With r2SCAN+rVV10, we obtain for triclinic C14H19NO5 (space group #1) a ΔE(VB1–VB2) of 0.12 eV.
Calculations on triclinic PtS2Cl6 (space group #2) with r2SCAN+rVV10 yield a ΔE(VB1–VB2) of 0.32 eV.
Calculations on C25H34O3 (space group P1) with r2SCAN+rVV10 yield a ΔE(VB1–VB2) of 0.35 eV.
With r2SCAN, we obtain for GeIrSe (space group P21) a ΔE(VB1–VB2) of 0.00 eV.
With r2SCAN, we obtain for monoclinic PrP5 (space group #11) a ΔE(VB1–VB2) of 0.20 eV.
Calculations on monoclinic Cd2SiF8 (space group #12) with r2SCAN yield a ΔE(VB1–VB2) of 0.05 eV.
With r2SCAN+rVV10, we obtain for orthorhombic CdBeTe2 (space group #33) a ΔE(VB1–VB2) of 0.00 eV.
Calculations on monoclinic C10H8O6Zn (space group #15) with r2SCAN+rVV10 yield a ΔE(VB1–VB2) of 0.00 eV.
With r2SCAN+rVV10, we obtain for monoclinic C14H6Br2S4 (space group #14) a ΔE(VB1–VB2) of 0.00 eV.
Calculations on SrCdBiI (space group R-3m) with r2SCAN+rVV10 yield a ΔE(VB1–VB2) of 0.00 eV.
With r2SCAN+rVV10, we obtain for monoclinic KCdPS4 (space group #11) a ΔE(VB1–VB2) of 0.01 eV.
Calculations on triclinic C15H8Br2O3 (space group #2) with r2SCAN+rVV10 yield a ΔE(VB1–VB2) of 0.00 eV.
With r2SCAN, we obtain for orthorhombic BaBeS2 (space group #40) a ΔE(VB1–VB2) of 0.36 eV.
Calculations on monoclinic Cu2GeS3 with r2SCAN yield a ΔE(VB1–VB2) of 0.03 eV.
With r2SCAN+rVV10, we obtain for tetragonal ordered Mg0.4Cd0.2Zn0.4Te (space group #119) a ΔE(VB1–VB2) of 0.00 eV.
Calculations on cubic Ba2LaTaO6 (space group #225) with r2SCAN yield a ΔE(VB1–VB2) of 0.00 eV.